At the rev-vdW-DF2 level, Al_2 on α-cristobalite SiO2(101) with 4.9 F/nm² (lowest form found, unreacted with the surface) (remark: the same calculation in r2SCAN+rVV10 missed its lab check; rests on an intact structure that is metastable against reacting with the surface) shows an energy released per atom when isolated adatoms aggregate into the cluster (positive if exothermic) of 0.66 eV, an energy required to detach a single atom from the cluster onto the bare surface as an isolated adatom of 1.33 eV, a ΔE per atom relative to bulk metal of 2.43 eV and an average binding energy per atom of the supported cluster, free-atom reference (positive = bound) of 0.91 eV.